First-principles data

According to r2SCAN meta-GGA, the (100) surface of Rb2CaBr4 in C2/m (12.2 Å film) has a specific surface energy of 0.16 J/m².
According to r2SCAN+D3(BJ)+SOC, the (1 0 1) face of La4Ca3 in I4/mmm (film 11.1 angstroms in thickness) has a N(E) within ~0.2 eV of EF of 1.342 states/eV per atom.
According to r2SCAN meta-GGA, the (11-20) face of Ga3CuSc2 in P3m1 (film 10.5 angstroms in thickness) has a vacuum work function of 4.26 eV.
At the r2SCAN+rVV10 level, a neutral O vacancy (3-fold site) in BaMnS2O8 in R-3 (36-atom cell, from the pure elements) (remark: doubtful: it includes the strain energy of another functional's geometry) shows a ΔEf of 3.18 eV.
According to r2SCAN meta-GGA, AlTaZrC in Imm2 has an average distance d_avg from Zr to the 3 nearest atoms of 2.276 Å.
At the HSE06 hybrid DFT level, HgCd3SeS3 in Amm2 shows a volume of 26.5 Å3/atom.
At the r2SCAN+rVV10 level, Au2NiMo in P4mm shows a N(E) within ~0.2 eV of EF of 0.668 states/eV per atom and a Fermi-surface average of vF of 4.055 10⁵ m/s.
According to DFT (PBEsol), GaPtGe in F-43m has a bulk modulus B of 131 GPa.